Calculated properties

formula & space group & system & method & remark & result \\
\hline
tetragonal barium bismuth tantalate (BaBi$_{2}$Ta$_{2}$O$_{9}$) & I4/mmm & CB electrons & r2SCAN with spin–orbit coupling & - & thermoelectric power (TEP) at 300 K with doping of 1e+18 per cubic centimetre -530 μV K⁻¹; thermoelectric power (TEP) at 300 K with doping of 1e+19 per cubic centimetre -334 μV K⁻¹; thermoelectric power (TEP) at 300 K with doping of 1e+20 per cubic centimetre -160 μV K⁻¹; thermoelectric power (TEP) at 300 K with doping of 1e+21 per cubic centimetre -32 μV K⁻¹ \\
tetragonal MgHg$_{4}$Te$_{5}$ & I$\bar{4}$m2 & free holes & r2SCAN with spin–orbit coupling & The undoped crystal's own electrons and holes change the coefficient by 10 μV/K or more up to 10¹⁹ per cm³ at 300 K, up to 10¹⁹ at 600 K and up to 10²⁰ at 900 K, and the second set's often at heavier doping and lower temperature too. Those values, of which some even have their sign reversed, hang on the gap, and on giving electrons and holes the same relaxation time. r2SCAN usually makes a gap too narrow. HSE06 gives these bands a gap of 0.22 eV & thermoelectric power (TEP) at 300 K with doping of 1e+18 per cubic centimetre -29 μV K⁻¹; thermoelectric power (TEP) at 300 K with doping of 1e+19 per cubic centimetre 188 μV K⁻¹; thermoelectric power (TEP) at 300 K with doping of 1e+20 per cubic centimetre 93 μV K⁻¹; thermoelectric power (TEP) at 300 K with doping of 1e+21 per cubic centimetre 29 μV K⁻¹ \\
orthorhombic Ba$_{2}$SrF$_{6}$ & Immm & free holes & HSE06 with spin–orbit coupling & The holes are so heavy that they may hop rather than move in bands, which the calculation assumes & thermoelectric power (TEP) at 300 K with doping of 1e+18 per cubic centimetre 813 μV K⁻¹; thermoelectric power (TEP) at 300 K with doping of 1e+19 per cubic centimetre 615 μV K⁻¹; thermoelectric power (TEP) at 300 K with doping of 1e+20 per cubic centimetre 416 μV K⁻¹; thermoelectric power (TEP) at 300 K with doping of 1e+21 per cubic centimetre 219 μV K⁻¹ \\
rhombohedral BaSeF$_{6}$ & R$\bar{3}$m & free holes & HSE06 with spin–orbit coupling & - & thermoelectric power (TEP) at 300 K with doping of 1e+18 per cubic centimetre 675 μV K⁻¹; thermoelectric power (TEP) at 300 K with doping of 1e+19 per cubic centimetre 477 μV K⁻¹; thermoelectric power (TEP) at 300 K with doping of 1e+20 per cubic centimetre 283 μV K⁻¹; thermoelectric power (TEP) at 300 K with doping of 1e+21 per cubic centimetre 116 μV K⁻¹ \\
tetragonal SrSnTa$_{2}$O$_{7}$ & I$\bar{4}$m2 & CB electrons & HSE06 with spin–orbit coupling & - & thermoelectric power (TEP) at 300 K with doping of 1e+18 per cubic centimetre -470 μV K⁻¹; thermoelectric power (TEP) at 300 K with doping of 1e+19 per cubic centimetre -272 μV K⁻¹; thermoelectric power (TEP) at 300 K with doping of 1e+20 per cubic centimetre -92 μV K⁻¹; thermoelectric power (TEP) at 300 K with doping of 1e+21 per cubic centimetre -18 μV K⁻¹ \\
tetragonal CaSn$_{2}$S$_{3}$ & I4/mmm & CB electrons & r2SCAN with spin–orbit coupling & The undoped crystal's own electrons and holes change the coefficient by 10 μV/K or more up to 10¹⁹ per cm³ at 600 K and up to 10¹⁹ at 900 K, and the second set's often at heavier doping and lower temperature too. Those values, of which some even have their sign reversed, hang on the gap, and on giving electrons and holes the same relaxation time. r2SCAN usually makes a gap too narrow. HSE06 gives these bands a gap of 0.47 eV & thermoelectric power (TEP) at 300 K with doping of 1e+18 per cubic centimetre -460 μV K⁻¹; thermoelectric power (TEP) at 300 K with doping of 1e+19 per cubic centimetre -266 μV K⁻¹; thermoelectric power (TEP) at 300 K with doping of 1e+20 per cubic centimetre -90 μV K⁻¹; thermoelectric power (TEP) at 300 K with doping of 1e+21 per cubic centimetre -30 μV K⁻¹ \\
Sr2ZnPN & P21/m & electrons & HSE06 with spin–orbit coupling & - & thermoelectric power (TEP) at 300 K with doping of 1e+18 per cubic centimetre -591 μV K⁻¹; thermoelectric power (TEP) at 300 K with doping of 1e+19 per cubic centimetre -393 μV K⁻¹; thermoelectric power (TEP) at 300 K with doping of 1e+20 per cubic centimetre -202 μV K⁻¹; thermoelectric power (TEP) at 300 K with doping of 1e+21 per cubic centimetre -54 μV K⁻¹ \\
cubic double perovskite strontium aluminum tantalate & - & CB electrons & r2SCAN with spin–orbit coupling & - & thermoelectric power (TEP) at 300 K with doping of 1e+18 per cubic centimetre -560 μV K⁻¹; thermoelectric power (TEP) at 300 K with doping of 1e+19 per cubic centimetre -363 μV K⁻¹; thermoelectric power (TEP) at 300 K with doping of 1e+20 per cubic centimetre -180 μV K⁻¹; thermoelectric power (TEP) at 300 K with doping of 1e+21 per cubic centimetre -64 μV K⁻¹ \\
β-silver bismuth diselenide & - & CB electrons & HSE06 with spin–orbit coupling & - & thermoelectric power (TEP) at 300 K with doping of 1e+18 per cubic centimetre -350 μV K⁻¹; thermoelectric power (TEP) at 300 K with doping of 1e+19 per cubic centimetre -175 μV K⁻¹; thermoelectric power (TEP) at 300 K with doping of 1e+20 per cubic centimetre -71 μV K⁻¹; thermoelectric power (TEP) at 300 K with doping of 1e+21 per cubic centimetre -28 μV K⁻¹ \\
RbLiMoO4 & Cc & electrons & r2SCAN with spin–orbit coupling & The electrons are so heavy that they may hop rather than move in bands, which the calculation assumes & thermoelectric power (TEP) at 300 K with doping of 1e+18 per cubic centimetre -768 μV K⁻¹; thermoelectric power (TEP) at 300 K with doping of 1e+19 per cubic centimetre -569 μV K⁻¹; thermoelectric power (TEP) at 300 K with doping of 1e+20 per cubic centimetre -371 μV K⁻¹; thermoelectric power (TEP) at 300 K with doping of 1e+21 per cubic centimetre -170 μV K⁻¹ \\
tetragonal CuCd$_{2}$GaTe$_{4}$ & I$\bar{4}$2m & free holes & HSE06 with spin–orbit coupling & - & thermoelectric power (TEP) at 300 K with doping of 1e+18 per cubic centimetre 417 μV K⁻¹; thermoelectric power (TEP) at 300 K with doping of 1e+19 per cubic centimetre 241 μV K⁻¹; thermoelectric power (TEP) at 300 K with doping of 1e+20 per cubic centimetre 102 μV K⁻¹; thermoelectric power (TEP) at 300 K with doping of 1e+21 per cubic centimetre 28 μV K⁻¹ \\
Ta2PdS6 & C2/m & electrons & r2SCAN with spin–orbit coupling & The undoped crystal's own electrons and holes change the coefficient by 10 μV/K or more up to 10²⁰ per cm³ at 300 K, up to 10²⁰ at 600 K and up to 10²¹ at 900 K, and the second set's often at heavier doping and lower temperature too. Those values hang on the overlap, and on giving electrons and holes the same relaxation time. r2SCAN can close a real gap. HSE06 gives these bands a gap of 0.32 eV & thermoelectric power (TEP) at 300 K with doping of 1e+18 per cubic centimetre -22 μV K⁻¹; thermoelectric power (TEP) at 300 K with doping of 1e+19 per cubic centimetre -30 μV K⁻¹; thermoelectric power (TEP) at 300 K with doping of 1e+20 per cubic centimetre -83 μV K⁻¹; thermoelectric power (TEP) at 300 K with doping of 1e+21 per cubic centimetre -36 μV K⁻¹ \\
trigonal Ba$_{3}$Mg$_{2}$Cu$_{2}$P$_{4}$ & P$\bar{3}$m1 & CB electrons & HSE06 with spin–orbit coupling & - & thermoelectric power (TEP) at 300 K with doping of 1e+18 per cubic centimetre -562 μV K⁻¹; thermoelectric power (TEP) at 300 K with doping of 1e+19 per cubic centimetre -364 μV K⁻¹; thermoelectric power (TEP) at 300 K with doping of 1e+20 per cubic centimetre -169 μV K⁻¹; thermoelectric power (TEP) at 300 K with doping of 1e+21 per cubic centimetre -52 μV K⁻¹ \\
wurtzite aluminium arsenide & P6$_{3}$mc & free holes & HSE06 with spin–orbit coupling & - & thermoelectric power (TEP) at 300 K with doping of 1e+18 per cubic centimetre 432 μV K⁻¹; thermoelectric power (TEP) at 300 K with doping of 1e+19 per cubic centimetre 249 μV K⁻¹; thermoelectric power (TEP) at 300 K with doping of 1e+20 per cubic centimetre 117 μV K⁻¹; thermoelectric power (TEP) at 300 K with doping of 1e+21 per cubic centimetre 37 μV K⁻¹ \\
monoclinic cadmium metavanadate (CdV$_{2}$O$_{6}$) & C2/m & CB electrons & HSE06 with spin–orbit coupling & - & thermoelectric power (TEP) at 300 K with doping of 1e+18 per cubic centimetre -726 μV K⁻¹; thermoelectric power (TEP) at 300 K with doping of 1e+19 per cubic centimetre -527 μV K⁻¹; thermoelectric power (TEP) at 300 K with doping of 1e+20 per cubic centimetre -330 μV K⁻¹; thermoelectric power (TEP) at 300 K with doping of 1e+21 per cubic centimetre -137 μV K⁻¹ \\
GaTeCl & Pnnm & holes & HSE06 with spin–orbit coupling & - & thermoelectric power (TEP) at 300 K with doping of 1e+18 per cubic centimetre 442 μV K⁻¹; thermoelectric power (TEP) at 300 K with doping of 1e+19 per cubic centimetre 251 μV K⁻¹; thermoelectric power (TEP) at 300 K with doping of 1e+20 per cubic centimetre 98 μV K⁻¹; thermoelectric power (TEP) at 300 K with doping of 1e+21 per cubic centimetre 35 μV K⁻¹ \\
rhombohedral cesium beryllium borate fluoride (CsBe$_{2}$(BO$_{3}$)F$_{2}$) & R32 & CB electrons & r2SCAN with spin–orbit coupling & - & thermoelectric power (TEP) at 300 K with doping of 1e+18 per cubic centimetre -408 μV K⁻¹; thermoelectric power (TEP) at 300 K with doping of 1e+19 per cubic centimetre -216 μV K⁻¹; thermoelectric power (TEP) at 300 K with doping of 1e+20 per cubic centimetre -70 μV K⁻¹ \\
monoclinic Na$_{2}$ZnGeO$_{4}$ & Pc & CB electrons & HSE06 with spin–orbit coupling & - & thermoelectric power (TEP) at 300 K with doping of 1e+18 per cubic centimetre -371 μV K⁻¹; thermoelectric power (TEP) at 300 K with doping of 1e+19 per cubic centimetre -184 μV K⁻¹; thermoelectric power (TEP) at 300 K with doping of 1e+20 per cubic centimetre -55 μV K⁻¹ \\
tetragonal SrAg$_{2}$F$_{8}$ & I422 & CB electrons & r2SCAN with spin–orbit coupling & - & thermoelectric power (TEP) at 300 K with doping of 1e+18 per cubic centimetre -729 μV K⁻¹; thermoelectric power (TEP) at 300 K with doping of 1e+19 per cubic centimetre -530 μV K⁻¹; thermoelectric power (TEP) at 300 K with doping of 1e+20 per cubic centimetre -333 μV K⁻¹; thermoelectric power (TEP) at 300 K with doping of 1e+21 per cubic centimetre -142 μV K⁻¹ \\
rhombohedral SrNiF$_{6}$ & R$\bar{3}$m & CB electrons & r2SCAN+U with spin–orbit coupling & - & thermoelectric power (TEP) at 300 K with doping of 1e+18 per cubic centimetre -837 μV K⁻¹; thermoelectric power (TEP) at 300 K with doping of 1e+19 per cubic centimetre -638 μV K⁻¹; thermoelectric power (TEP) at 300 K with doping of 1e+20 per cubic centimetre -440 μV K⁻¹; thermoelectric power (TEP) at 300 K with doping of 1e+21 per cubic centimetre -242 μV K⁻¹ \\
monoclinic CaB$_{2}$S$_{3}$O$_{13}$ & P2$_{1}$/m & free holes & HSE06 with spin–orbit coupling & The holes are so heavy that they may hop rather than move in bands, which the calculation assumes & thermoelectric power (TEP) at 300 K with doping of 1e+18 per cubic centimetre 745 μV K⁻¹; thermoelectric power (TEP) at 300 K with doping of 1e+19 per cubic centimetre 547 μV K⁻¹; thermoelectric power (TEP) at 300 K with doping of 1e+20 per cubic centimetre 350 μV K⁻¹; thermoelectric power (TEP) at 300 K with doping of 1e+21 per cubic centimetre 156 μV K⁻¹ \\
hexagonal W$_{3}$MoSe$_{8}$ & P$\bar{6}$m2 & free holes & HSE06 with spin–orbit coupling & - & thermoelectric power (TEP) at 300 K with doping of 1e+18 per cubic centimetre 520 μV K⁻¹; thermoelectric power (TEP) at 300 K with doping of 1e+19 per cubic centimetre 327 μV K⁻¹; thermoelectric power (TEP) at 300 K with doping of 1e+20 per cubic centimetre 156 μV K⁻¹; thermoelectric power (TEP) at 300 K with doping of 1e+21 per cubic centimetre 29 μV K⁻¹ \\
YCu2ScO4 & P-3m1 & holes & r2SCAN with spin–orbit coupling & - & thermoelectric power (TEP) at 300 K with doping of 1e+18 per cubic centimetre 828 μV K⁻¹; thermoelectric power (TEP) at 300 K with doping of 1e+19 per cubic centimetre 629 μV K⁻¹; thermoelectric power (TEP) at 300 K with doping of 1e+20 per cubic centimetre 430 μV K⁻¹; thermoelectric power (TEP) at 300 K with doping of 1e+21 per cubic centimetre 230 μV K⁻¹ \\
triclinic ZnIn$_{2}$TeS$_{3}$ & P1 & free holes & r2SCAN with spin–orbit coupling & - & thermoelectric power (TEP) at 300 K with doping of 1e+18 per cubic centimetre 469 μV K⁻¹; thermoelectric power (TEP) at 300 K with doping of 1e+19 per cubic centimetre 278 μV K⁻¹; thermoelectric power (TEP) at 300 K with doping of 1e+20 per cubic centimetre 128 μV K⁻¹; thermoelectric power (TEP) at 300 K with doping of 1e+21 per cubic centimetre 56 μV K⁻¹ \\
rhombohedral Mg$_{4}$TeSe$_{3}$ & R3m & CB electrons & HSE06 with spin–orbit coupling & - & thermoelectric power (TEP) at 300 K with doping of 1e+18 per cubic centimetre -293 μV K⁻¹; thermoelectric power (TEP) at 300 K with doping of 1e+19 per cubic centimetre -121 μV K⁻¹; thermoelectric power (TEP) at 300 K with doping of 1e+20 per cubic centimetre -31 μV K⁻¹ \\
monoclinic Bi(SO$_{3}$)F & P2$_{1}$/m & CB electrons & r2SCAN with spin–orbit coupling & - & thermoelectric power (TEP) at 300 K with doping of 1e+18 per cubic centimetre -587 μV K⁻¹; thermoelectric power (TEP) at 300 K with doping of 1e+19 per cubic centimetre -389 μV K⁻¹; thermoelectric power (TEP) at 300 K with doping of 1e+20 per cubic centimetre -196 μV K⁻¹; thermoelectric power (TEP) at 300 K with doping of 1e+21 per cubic centimetre -65 μV K⁻¹ \\
tetragonal AgIn$_{3}$Sb$_{2}$Te$_{2}$ & P$\bar{4}$m2 & CB electrons & HSE06 with spin–orbit coupling & - & thermoelectric power (TEP) at 300 K with doping of 1e+18 per cubic centimetre -110 μV K⁻¹; thermoelectric power (TEP) at 300 K with doping of 1e+19 per cubic centimetre -41 μV K⁻¹ \\
orthorhombic Ba$_{2}$YGaTe$_{5}$ & Cmc2$_{1}$ & CB electrons & HSE06 with spin–orbit coupling & - & thermoelectric power (TEP) at 300 K with doping of 1e+18 per cubic centimetre -359 μV K⁻¹; thermoelectric power (TEP) at 300 K with doping of 1e+19 per cubic centimetre -180 μV K⁻¹; thermoelectric power (TEP) at 300 K with doping of 1e+20 per cubic centimetre -65 μV K⁻¹ \\
tetragonal tristrontium aluminate (Sr$_{3}$Al$_{2}$O$_{6}$) & I4/mmm & CB electrons & r2SCAN with spin–orbit coupling & - & thermoelectric power (TEP) at 300 K with doping of 1e+18 per cubic centimetre -452 μV K⁻¹; thermoelectric power (TEP) at 300 K with doping of 1e+19 per cubic centimetre -261 μV K⁻¹; thermoelectric power (TEP) at 300 K with doping of 1e+20 per cubic centimetre -122 μV K⁻¹; thermoelectric power (TEP) at 300 K with doping of 1e+21 per cubic centimetre -41 μV K⁻¹ \\
rhombohedral CaMgTe$_{2}$ & R$\bar{3}$m & free holes & r2SCAN with spin–orbit coupling & - & thermoelectric power (TEP) at 300 K with doping of 1e+18 per cubic centimetre 446 μV K⁻¹; thermoelectric power (TEP) at 300 K with doping of 1e+19 per cubic centimetre 260 μV K⁻¹; thermoelectric power (TEP) at 300 K with doping of 1e+20 per cubic centimetre 117 μV K⁻¹; thermoelectric power (TEP) at 300 K with doping of 1e+21 per cubic centimetre 31 μV K⁻¹ \\
orthorhombic BaCuScTeSe$_{2}$ & Cmcm & CB electrons & HSE06 with spin–orbit coupling & - & thermoelectric power (TEP) at 300 K with doping of 1e+18 per cubic centimetre -452 μV K⁻¹; thermoelectric power (TEP) at 300 K with doping of 1e+19 per cubic centimetre -258 μV K⁻¹; thermoelectric power (TEP) at 300 K with doping of 1e+20 per cubic centimetre -96 μV K⁻¹; thermoelectric power (TEP) at 300 K with doping of 1e+21 per cubic centimetre -26 μV K⁻¹ \\
rhombohedral erbium oxide fluoride & - & free holes & HSE06 hybrid DFT & - & thermoelectric power (TEP) at 300 K with doping of 1e+18 per cubic centimetre 722 μV K⁻¹; thermoelectric power (TEP) at 300 K with doping of 1e+19 per cubic centimetre 524 μV K⁻¹; thermoelectric power (TEP) at 300 K with doping of 1e+20 per cubic centimetre 325 μV K⁻¹; thermoelectric power (TEP) at 300 K with doping of 1e+21 per cubic centimetre 130 μV K⁻¹ \\